DFT results

RPBE//rev-vdW-DF2 gives the reaction AlCpCl2* → AlCpCl* + Cl* on Al-terminated θ-CuAl2(001) (remark: the saddle has no imaginary mode on a rigid slab) an activation barrier from the adsorbed reactant of 0.83 eV and an energy of the transition state relative to the gas-phase reactant of 0.05 eV.
r²SCAN predicts that an In atom (bonded to 6 O; 3.83 Å from the defect) at an O vacancy (charge 0; the missing O was bonded to 1 In and 2 Ga; nearest metals Ga at 1.7 Å, In at 2.0 Å, Ga at 2.1 Å, Ga at 3.0 Å and Zn at 3.3 Å) in amorphous InGaZnO4 generated with a cooling rate of 270 K/ps (remark: such values missed their lab check, which had only other elements; a learned potential made the glass) has a quadrupole coupling C_Q of ¹¹⁵In of -229 MHz and a field-gradient asymmetry η of 0.44.
rev-vdW-DF2 gives Ni(CH2CHCH2)2(g) + Si2H6(g) → NiSi2(s) + 3 C2H2(g) + 5 H2(g) (remark: this method missed its lab check, putting depositions too far uphill) an electronic reaction energy of 4.65 eV, a reaction free energy with each gas at 1 bar (200 °C) of 0.32 eV, a reaction free energy with each gas at 1 bar (300 °C) of -0.44 eV and a reaction free energy with each gas at 1 bar (400 °C) of -1.21 eV.
r2SCAN ΔSCF on r2SCAN+rVV10 geometries gives a C atom (in C8H20HfN2; bonded to 3 H and C; one of 4 alike) of the adsorbed product of the step O-H* + O-Hf(NEt2)3* → (O)2Hf(NEt2)2* + HNEt2 (earlier: Hf(NEt2)4 binds at O-H and loses NEt2 as HNEt2) on hydroxylated monoclinic HfO2(-111), with 2.3 terminal OH and 2.3 bridging OH per nm² (coverage 0.76 per nm²) (remark: its lab check passed, but had no case like this; the product may have lower forms) a core-level C 1s binding energy (from the vacuum level of the adsorbate-free surface, calibrated to one measured line) of 289.80 eV.
B3LYP-D4/C-PCM with no outer waters gives the aqueous [RuI(H2O)5]²⁺ ion (octahedral, one unpaired electron) a highest harmonic wavenumber of 3787 cm-1.
ωB97M-V/SMD//B3LYP-D4 with no outer waters predicts that [AuCl3]²⁻ dissolved in water (trigonal planar, singlet) has an intrinsic atomic orbital charge on Au of 0.45 e and a mean intrinsic atomic orbital charge per Cl ligand of -0.82 e.
r2SCAN+rVV10 gives the reaction Si-O + H2 → Si-H + H-O of one molecule with one Si-O bond in organosilicate glass (SiCOH) with CH3/Si = 1 (Si22C22O33H66 model) (representative site, bond length 1.64 Å, first shell of attacked Si: 2 O + 2 C, first shell of leaving O: 2 Si at 149° to the bond, product-state value) (remark: the glass is a bond-switching model) a Bader charge of the attacked Si of 2.88 e, a Bader charge of the leaving O of -1.45 e, a Bader charge of the molecule's attacking H of -0.67 e and a Bader charge of the transferred H of 0.63 e.
r²SCAN gives a Zn atom (bonded to 5 O; 3.05 Å from the defect) at interstitial H (charge +1; as a hydroxyl; nearest metals Zn at 2.2 Å, Zn at 2.3 Å, In at 2.7 Å, In at 2.8 Å and Zn at 2.9 Å) in a-In-Zn-O (cation ratio In:Zn = 1:3) (remark: such values missed their lab check; a learned potential made the glass; the sign means little, as η is near 1) a quadrupole coupling C_Q of ⁶⁷Zn of 27.6 MHz and a field-gradient asymmetry η of 0.97.
RPBE on rescaled rev-vdW-DF2 geometries gives C_Ta in ε-TaN(10-11) (N termination, site depth 0.9 Å) (C moves off-site on relaxation) (remark: the same calculation in rev-vdW-DF2 missed its lab check on pure metals; a host atom moved far off its site) a substitution energy (C taken from gaseous CH4 minus 2 H2, Ta returned to solid Ta) of 4.15 eV and a segregation energy (from the like site 3.3 Å deep, negative if this site is favored) of -2.41 eV.
r²SCAN gives a free-standing 0.8 nm diameter [100] nanowire of Al3Sc (Pm-3m) (12 atoms per repeat, as Al9Sc3) a share of the bulk's bonds lost in the ideal cut (bonds of up to 3.47 Å) of 36 % and a share of undercoordinated atoms in the ideal cut of 100 %.
r2SCAN+rVV10//rev-vdW-DF2 predicts that the reaction cyclo[C(C)CCHC(CC)CHCH]* → CCHC(CC)CHCHCC* on Ru(0001) precovered with 9.8 O per nm² (1.02 nm² cell) (remark: the same calculation in rev-vdW-DF2 missed its lab check on clean surfaces' barriers; the layer rearranges into a higher form than its reference, and a lower one may exist) has an activation barrier from the adsorbed reactant of 1.28 eV.
PBEsol gives polar orthorhombic (Pca21) HfO2 with Y on 12.5% of the cation sites and compensating vacancies on 3.12% of the O sites (stress-free, one quasi-random Hf28Y4O62 cell) (remark: not checked against measurements) a calculated band gap (counting any defect levels) of 3.83 eV.
r2SCAN+rVV10 gives the band of the bend of OH bonded to Hf and Si (one mode per cell) at the reacting site after the step O-HfCl3* + H2O → O-HfCl2(OH)* + HCl (earlier: HfCl4 binds at O-H and loses Cl as HCl) on hydroxylated α-cristobalite SiO2(101) (single silanols, 4.9 OH/nm²) (slab model with a cell area of 1.6 nm²) (remark: not checked against measurements; the product may have lower forms) an infrared intensity (per cell, field normal to the surface) of 270 km/mol.
HSE06 ΔSCF on r2SCAN geometries gives a metal with a share of the trapped electrons at interstitial H (charge -1; with two electrons trapped on metals) in amorphous oxide with a metal composition of In:Ga:Zn = 3:1:1 (remark: not checked against measurements; a learned potential made the glass; without the cell's charged background, about 0.2 eV higher per unit of positive charge; most sites may ionize in a larger cell; most sites include a lasting rearrangement of the glass; most sites are probably less stable than at charge +1) a core-level In 3d binding-energy shift (relative to its element's mean in the defect-free film, mean over 17 sites where that is In) of -0.52 eV, a core-level In 3d binding-energy shift (relative to its element's mean in the defect-free film, lowest of 17 sites where that is In) of -1.24 eV, a core-level In 3d binding-energy shift (relative to its element's mean in the defect-free film, highest of 17 sites where that is In) of -0.05 eV, a core-level In 3d binding-energy shift (relative to its element's mean in the defect-free film, mean over the 4 sites where it's bonded to 3 O) of -0.49 eV, a core-level In 3d binding-energy shift (relative to its element's mean in the defect-free film, mean over the 8 sites where it's bonded to 4 O) of -0.57 eV and a core-level In 3d binding-energy shift (relative to its element's mean in the defect-free film, mean over the 5 sites where it's bonded to 5 O) of -0.47 eV.
B2GP-PLYP-D3(BJ)//ωB97X-D3(BJ) gives the gas-phase dissociative ionization e⁻ + TeH(OEt) → TeH + OEt⁺ (rearranged) + 2 e⁻ (remark: not checked against measurements) a thermochemical threshold energy at 0 K of 8.31 eV.
ωB97M(2)//PBE0-D3(BJ) gives gaseous MoHI3 an energy of the broken-symmetry singlet relative to the triplet of 32.6 kJ/mol.